{"compound": "eta-Ta2N3", "space_group": "Pnma", "system": "(001) face, slab thickness = 8.1 Å", "method": "DFT (PBEsol)", "workfunction [eV]": 4.53}
{"compound": "Ga3Al3P5As", "space_group": "P1", "system": "tin atom occupying an aluminum lattice site (next to 2 As and 2 P), 1 out of 6", "method": "DFT (r2SCAN)", "remark": "doubtful: it includes the strain energy of another functional's geometry", "substitutional energy [eV]": 2.39}
{"compound": "marcasite-type RuAs2", "system": "neutral ruthenium monovacancy, supercell size: 24 atoms, chemical potential limit: Ru-rich", "method": "MACE-MPA-0 (machine-learned potential)", "formation enthalpy [eV]": 2.60}
{"compound": "HfTiC2", "space_group": "P4/mmm", "system": "Mn substituting for Ti, 25% Mn", "method": "DFT (PBEsol)", "unit-cell parameter a [Å]": 3.152, "lattice parameter c [Å]": 4.431, "⟨dNN⟩ (dopant site, 6-fold coordination) [Å]": 2.205, "change in average atomic volume [%]": -1.393}